titanium gallium carbide (Ti4GaC2) (space group Cmcm), (130) face
functional: r²SCAN+rVV10
surface energy γ: 2.22 J/m^2

Ti4GeN3 (10-10) surface (space group P63/mmc)
functional: r2SCAN
surface energy γ: 1.76 J/m^2

Mg2ZnSeS2 (010) surface (space group Cmc21)
functional: r2SCAN
surface energy γ: 0.54 J/m^2

In2GeTe4 (213) surface (space group I-4)
functional: r²SCAN+rVV10
surface energy γ: 0.31 J/m^2